- tungsten(523) surface (space group Im-3m, cubic), stepped surface with (211) terraces, unreconstructed: r2SCAN+rVV10 on rescaled PBEsol geometries (remark: not checked against measurements) surface energy 4.2 J/m2 [experiment: W (Im-3m): mean surface energy = 3 J/m²]
- free-standing (001) slab of tetragonal (P42/nmc) HfO<sub>2</sub> with 6 cation layers, indexing cell: 3.6 × 3.6 × 5.2 Å, adsorbates: none: r2SCAN on r2SCAN+rVV10 geometries (remark: not checked against measurements; it may have no barrier to the lower form; only metastable) surface energy (mean of both faces) 1.5 J/m2, energy relative to the bulk monoclinic (P21/c) phase 540.4 meV per cation, magnitude of the difference between its faces' vacuum levels 0.00 eV
- platinum(132) surface (space group Fm-3m, cubic), stepped surface with (111) terraces, unreconstructed: DFT-PBEsol (remark: not checked against measurements) surface energy 2.2 J/m2 [experiment: Pt (Fm-3m): mean surface energy = 2.28 J/m² (polycrystal)]
- unsupported monoclinic θ-Al<sub>2</sub>O<sub>3</sub>(-201) film (C2/m, 6 cation layers), hkl for a 11.8 × 2.9 × 5.6 Å cell, 2×1 in-plane cell, +2 HF per face per 41 Å²: one-shot HSE06 on r2SCAN+rVV10 orbitals and geometries (remark: not checked against measurements) surface energy (mean of both faces, relative to the crystal and free HF at 0 K) -0.4 J/m2, energy relative to the bulk α (corundum, R-3c) phase and free HF at 0 K -43.3 meV per cation, energy of the crystal that it was cut from relative to the bulk α (corundum, R-3c) phase 45.1 meV per cation, energy change from the bare film (per HF taken up, negative if favorable) -2.143 eV
- slab model of the antipolar orthorhombic Pbca Hf<sub>0.5</sub>Zr<sub>0.5</sub>O<sub>2</sub> (010) surface (free-standing, 4 cation layers), clean slab, Hf and Zr on alternating planes, indexed to a 10.0 × 5.2 × 5.1 Å bulk cell: PBEsol on r2SCAN+rVV10 geometries (remark: not checked against measurements; it may have no barrier to the lower form; only metastable) surface energy (mean of both faces) 1.6 J/m2, energy relative to the bulk monoclinic (P21/c) phase 694.3 meV per cation, magnitude of the difference between its faces' vacuum levels 0.00 eV
- slab model of the antipolar orthorhombic Pbca ZrO<sub>2</sub> (001) surface (free-standing, 6 cation layers), indexed with a = 10.1 Å, b = 5.3 Å, c = 5.1 Å, clean slab biaxially strained by +3%: one-shot HSE06 on r2SCAN+rVV10 orbitals and geometries (remark: not checked against measurements; it may have no barrier to the lower form; only metastable) surface energy (mean of both faces, relative to the equally strained crystal) 1.4 J/m2, energy relative to the bulk monoclinic (P21/c) phase without strain 547.7 meV per cation
- nickel(132) surface (space group Fm-3m, cubic), stepped surface with (111) terraces, unreconstructed: LDA on rescaled PBEsol geometries (remark: not checked against measurements) surface energy 3.0 J/m2 [experiment: Ni (Fm-3m): mean surface energy = 2.28 J/m² (solid-vapor surface)]
- rhodium metal (space group Fm-3m, cubic), (7 5 -1) facet, stepped surface with (110) terraces, unreconstructed: LDA on rescaled PBEsol geometries (remark: not checked against measurements) surface energy 3.2 J/m2
- titanium mononitride(243) surface (space group Fm-3m, cubic), unreconstructed step, vicinal (111) with N-terminated terraces, second-lowest-energy edge in PBEsol at midway chemical potentials, least-coordinated atom N (2 neighbours), stoichiometric: RPBE on rescaled PBEsol geometries (remark: not checked against measurements; a single point with large forces left, so relaxing it would change the energy; may include a rearrangement that the flat terrace's cell can't make) surface energy (chemical potentials midway between the pure elements' limits) 3.1 J/m2
- a free-standing (10-10) film of 6 cation layers cut from α (corundum, R-3c) Ga2O3, indexed on a 5.0 × 5.0 × 13.4 Å cell, bare: one-shot HSE06 on r2SCAN+rVV10 orbitals and geometries (remark: not checked against measurements; it may have no barrier to the lower form; only metastable) surface energy (mean of both faces) 1.5 J/m2, energy relative to the bulk β (C2/m) phase 610.4 meV per cation